First-principles data

Task: estimate the HSE06@PBE result for an atomically thin sheet of ordered Sb2Se1.5Te1.5 (+0.75% uniaxial strain along the shortest lattice vector).
Answer: electron affinity χ 4.51 eV

Task: estimate the r2SCAN result for an atomically thin sheet of H2FeO2 (biaxial strain ε_∥ = +1%).
Answer: electron affinity χ 1.08 eV

Task: estimate the LDA result for an atomically thin sheet of BiSbTe3.
Answer: electron affinity χ 4.56 eV

Q: What does PBE give for an atomically thin sheet of WSeTe (biaxial strain ε_∥ = +1%) (remark: doubtful)?
A: The electron affinity χ is 4.21 eV.

Q: What does revPBE give for a sheet of BiCl3 (-1.6% uniaxial strain in its plane, at right angles to a shortest lattice vector)?
A: The electron affinity χ is 4.26 eV.

Q: What does r2SCAN give for an atomically thin sheet of Hf2Ti2S4TeSe3 (remark: doubtful)?
A: The electron affinity χ is 5.41 eV.

Task: estimate the HSE06@PBE result for a sheet of BiSbSe3.
Answer: electron affinity χ 4.71 eV

Q: What does HSE06 give for a sheet of SnSb2Te4 (+1.6% biaxial strain in its plane)?
A: The electron affinity χ is 4.53 eV.

Task: estimate the PBEsol result for a sheet of As2Se3 (+2.4% uniaxial strain in its plane, at right angles to a shortest lattice vector, other dimensions held).
Answer: electron affinity χ 4.66 eV

Task: estimate the PBE result for an atomically thin sheet of AlCl3 (biaxial strain ε_∥ = +1%).
Answer: electron affinity χ 2.60 eV

Task: estimate the r2SCAN result for an atomically thin sheet of ordered InSe0.5S0.5 (remark: doubtful).
Answer: electron affinity χ 4.45 eV

Task: estimate the r2SCAN+rVV10 result for an atomically thin sheet of GeSe.
Answer: electron affinity χ 4.23 eV

Q: What does HSEsol give for an atomically thin sheet of InSbSeTe2 (biaxial strain ε_∥ = +0.5%) (remark: doubtful)?
A: The electron affinity χ is 4.85 eV.

Task: estimate the PBEsol result for an atomically thin sheet of ZnAl2S4.
Answer: electron affinity χ 3.63 eV

Q: What does r2SCAN give for an atomically thin sheet of In5GaS6 (at the lattice parameters of In5GaSe6) (remark: doubtful)?
A: The electron affinity χ is 4.87 eV.

Q: What does PBEsol give for an atomically thin sheet of GeSSe (biaxial strain ε_∥ = +1.5%) (remark: doubtful)?
A: The electron affinity χ is 6.00 eV.